Simulation summary

We ran MACE-MPA-0 (machine-learned potential) on K2Ca2AsBi (space group No. 99) (cell parameters taken from K2Ca2AsSb) and found that its elastic constant C44 is 9.62 GPa, its Poisson's ratio (Hill average) is 0.293, its longitudinal speed of sound in a polycrystal is 3.561 km/s, its transverse speed of sound in a polycrystal is 1.928 km/s and its elastic Debye temperature is 194.8 K. When MgZnO2 (space group Cm) is calculated with PET-OMat-S (machine-learned potential), the volume is 12.3 Å³/atom. When LaY2LuO6 (space group No. 156) is calculated with DFT (PBEsol) (remark: doubtful), the energy of formation is -3.61 eV/atom. When Ti3AlN (space group No. 221) (-3% axial strain in the [110] direction) is calculated with MACE-MPA-0+D3(BJ) (machine-learned potential) (remark: without LO-TO splitting), the top optical phonon is 572 cm-1. We ran revTPSS on K2TiMoO6 (space group No. 123) (cell parameters taken from K2ZrMoO6) and found that its density of states within about 0.2 eV of the Fermi level is 0.099 states/eV per atom. When Ni2CuInSb (space group No. 156) is calculated with DFT (PBEsol), the density of states within about 0.2 eV of the Fermi level is 0.357 states/eV per atom. We ran DFT (PBE) on LuTiFe11C (space group No. 44) and found that its net moment is 1.51 μB/atom. We ran MACE-MPA-0+D3(BJ) (machine-learned potential) on Cu4In3GaO8 (space group No. 12) (remark: without LO-TO splitting) and found that its top optical phonon is 628 cm-1.